Computed values

We ran r²SCAN with half a core hole on a hydroxyl's O at interstitial H (charge +1) in amorphous In-Ga-O with In:Ga = 2:1 (remark: such values missed their lab check; a learned potential made the glass; some sites include a lasting rearrangement of the glass) and found that its O K-edge NEXAFS centroid variability between sites (1 SD, n = 33) is 0.35 eV, its centroid of the O K-edge X-ray absorption spectrum between 528 and 548 eV, broadened by 1 eV, aligned to the experimental peak of ZnO and averaged over the 7 sites where O is coordinated by 2 In is 539.82 eV, its center of gravity of the O K-edge absorption between 528 and 548 eV, averaged over the 4 sites with 2 In and 1 Ga nearest neighbors (1 eV broadening, calibrated against the experimental ZnO peak) is 539.98 eV, its centroid of the O K-edge X-ray absorption spectrum between 528 and 548 eV, broadened by 1 eV, aligned to the experimental peak of ZnO and averaged over the 11 sites where O is coordinated by 3 In is 539.98 eV, its center of gravity of the O K-edge absorption between 528 and 548 eV, averaged over the 3 sites with 1 In and 1 Ga nearest neighbors (1 eV broadening, calibrated against the experimental ZnO peak) is 540.19 eV and its center of gravity of the O K-edge absorption between 528 and 548 eV, averaged over the 7 sites with 1 In and 2 Ga nearest neighbors (1 eV broadening, calibrated against the experimental ZnO peak) is 540.42 eV.